methylated a-SiO2 (SiOCH model) with 2.8 Si-CH3 and 1.4 OH per nm², MoF6 adsorbed, at a gas pressure of 10 Pa, in a 1.45 nm² simulation cell / transition-state theory on ωB97M-V//r²SCAN+rVV10 (remark: not checked against measurements; one patch of a glass that a learned potential made; the slab may have a lower form) / log10 of the equilibrium fractional coverage by the intact molecule, ignoring reactions (250 °C) -7.6
amorphous Si3N4 with 4.3 NH2 and 4.3 NH per nm², MoCl5 adsorbed on a full inhibitor layer of pinacolborane (bound by HBpin + H* → BC6H12O2* + H2; 1.7 per nm²), 1.16 nm² cell, gas at 10 Pa / transition-state theory on rev-vdW-DF2//r²SCAN+rVV10 (remark: not checked against measurements; one patch of a glass that a learned potential made; the slab has a lower form; with estimated vibrations) / log10 of the equilibrium fractional coverage by the intact molecule, ignoring reactions (400 °C) -7.8
Pt(111) (clean surface), tetrakis(dimethylamido)hafnium adsorbed on a full inhibitor layer of 3-hexyne (bound by hexyne → C6H9* + ½ H2; 3.0 per nm²), at a gas pressure of 10 Pa, in a 1.67 nm² simulation cell / transition-state theory on r²SCAN+rVV10 (remark: not checked against measurements; with estimated vibrations) / log10 of the equilibrium fractional coverage by the intact molecule, ignoring reactions (250 °C) -8.5
Cu(111) (clean surface), tetrakis(tert-butoxo)hafnium adsorbed on a full inhibitor layer of ethanol (bound by EtOH → C2H5O* + ½ H2; 4.7 per nm²), less one molecule per cell,, at a gas pressure of 10 Pa, in a 1.48 nm² simulation cell / transition-state theory on rev-vdW-DF2//r²SCAN+rVV10 (remark: not checked against measurements; with estimated vibrations) / log10 of the equilibrium fractional coverage by the intact molecule, ignoring reactions (250 °C) -10.5
bare W(110), HfCl4 adsorbed on a full inhibitor layer of pentanenitrile (bound by BuCN → C5H8N* + ½ H2; 2.7 per nm²), 1.48 nm² cell, gas at 10 Pa / transition-state theory on rev-vdW-DF2//r²SCAN+rVV10 (remark: not checked against measurements; it binds more strongly between the inhibitors; rates may be too high at low temperature; with estimated vibrations) / log10 of the equilibrium fractional coverage by the intact molecule, ignoring reactions (250 °C) -9.2
H-capped silicon (100)-(2×1) surface, one H on each atom of the dimers, (2,4-dimethylpentadienyl)(ethylcyclopentadienyl)ruthenium adsorbed, at a gas pressure of 10 Pa, in a 1.18 nm² simulation cell / transition-state theory on optB88-vdW//r²SCAN+rVV10 (remark: not checked against measurements; crowded by its periodic images) / log10 of the equilibrium fractional coverage by the intact molecule, ignoring reactions (250 °C) -6.3
TiN (100), bare, MoO2Cl2 adsorbed on a full inhibitor layer of thiophene (bound by thiophene → C4H3S* + ½ H2; 3.9 per nm²), at a gas pressure of 10 Pa, in a 1.78 nm² simulation cell / transition-state theory on r²SCAN+rVV10 (remark: not checked against measurements; its electronic state is in doubt; with estimated vibrations) / log10 of the equilibrium fractional coverage by the intact molecule, ignoring reactions (400 °C) -1.4
amorphous Al2O3 with 7.2×10¹⁴ OH/cm², bis(ethylbenzene)molybdenum adsorbed on a full inhibitor layer of bis(dimethylamino)dimethylsilane (bound by SiMe2(NMe2)2 + H* → SiC4H12N* + C2H7N; 1.8 per nm²), at a gas pressure of 10 Pa, in a 1.11 nm² simulation cell / transition-state theory on optB88-vdW//r²SCAN+rVV10 (remark: not checked against measurements; crowded by its periodic images; one patch of a glass that a learned potential made; the slab has a lower form; with estimated vibrations) / log10 of the equilibrium fractional coverage by the intact molecule, ignoring reactions (250 °C) -5.1
amorphous HfO2 with 6.7 OH per nm², (cyclopentadienyl)tris(dimethylamido)hafnium adsorbed on a full inhibitor layer of butylphosphonic acid (bound by BuPO3H2 + OH* → PC4H10O3* + H2O; 3.3 per nm²), less one molecule per cell,, 1.19 nm² cell, gas at 10 Pa / transition-state theory on rev-vdW-DF2//r²SCAN+rVV10 (remark: not checked against measurements; one patch of a glass that a learned potential made; with estimated vibrations) / log10 of the equilibrium fractional coverage by the intact molecule, ignoring reactions (250 °C) -6.0
Cu2O(100) with 5.6 bridging OH/nm² (model of native copper oxide), bis(ethylcyclopentadienyl)ruthenium adsorbed on a full inhibitor layer of aniline (bound by aniline + OH* → C6H6N* + H2O; 4.2 per nm²), at a gas pressure of 10 Pa, in a 1.43 nm² simulation cell / transition-state theory on HSE06-D3(BJ)//r²SCAN+rVV10 (remark: not checked against measurements; with estimated vibrations) / log10 of the equilibrium fractional coverage by the intact molecule, ignoring reactions (250 °C) -8.1
Mo(110) (clean surface), trimethylgallium adsorbed on a full inhibitor layer of (dimethylamino)trimethylsilane (bound by SiMe3(NMe2) → SiC5H14N* + ½ H2; 2.0 per nm²), at a gas pressure of 10 Pa, in a 1.54 nm² simulation cell / transition-state theory on r²SCAN+rVV10 (remark: not checked against measurements; it binds more strongly between the inhibitors; rates may be too high at low temperature; with estimated vibrations) / log10 of the equilibrium fractional coverage by the intact molecule, ignoring reactions (250 °C) -8.5
OH-terminated a-MoO3 (4.1 OH/nm²) as a model for molybdenum native oxide, MoCl5 adsorbed on a full inhibitor layer of ethanol (bound by EtOH + OH* → C2H5O* + H2O; 3.4 per nm²), at a gas pressure of 10 Pa, in a 1.46 nm² simulation cell / transition-state theory on optB88-vdW//r²SCAN+rVV10 (remark: not checked against measurements; one patch of a glass that a learned potential made; with estimated vibrations) / log10 of the equilibrium fractional coverage by the intact molecule, ignoring reactions (400 °C) -2.7
amorphous Ta2O5 with 4.7×10¹⁴ OH/cm², HfCl4 adsorbed on a full inhibitor layer of butylphosphonic acid (bound by BuPO3H2 + OH* → PC4H10O3* + H2O; 4.7 per nm²), less one molecule per cell,, at a gas pressure of 10 Pa, in a 1.27 nm² simulation cell / transition-state theory on r²SCAN+rVV10 (remark: not checked against measurements; one patch of a glass that a learned potential made; the reference layer relaxed to a lower form; the slab has a lower form; with estimated vibrations) / log10 of the equilibrium fractional coverage by the intact molecule, ignoring reactions (250 °C) 0.0
hydroxylated m-ZrO2(-111), bridging OH coverage 4.5 nm⁻², tetrakis(dimethylamido)hafnium adsorbed on a full inhibitor layer of butanal (bound by butanal + H* → C4H9O*; 3.0 per nm²), less one molecule per cell,, at a gas pressure of 10 Pa, in a 1.33 nm² simulation cell / transition-state theory on ωB97M-V//r²SCAN+rVV10 (remark: not checked against measurements; with estimated vibrations) / log10 of the equilibrium fractional coverage by the intact molecule, ignoring reactions (250 °C) 0.0
Si0.5Ge0.5(100), with OH on each dimer's Si and H on its Ge, on alternate sides of the row, aniline adsorbed, 1.22 nm² cell, gas at 10 Pa / transition-state theory on rev-vdW-DF2//r²SCAN+rVV10 (remark: not checked against measurements; one random arrangement of the alloy) / log10 of the equilibrium fractional coverage by the intact molecule, ignoring reactions (250 °C) -7.3
a-WO3 surface (4.1 OH nm⁻²) representing the native oxide of tungsten, MoO2Cl2 adsorbed on a full inhibitor layer of acetic acid (bound by AcOH + OH* → C2H3O2* + H2O; 3.4 per nm²), at a gas pressure of 10 Pa, in a 1.46 nm² simulation cell / transition-state theory on r²SCAN+rVV10 (remark: not checked against measurements; one patch of a glass that a learned potential made; with estimated vibrations) / log10 of the equilibrium fractional coverage by the intact molecule, ignoring reactions (400 °C) -7.4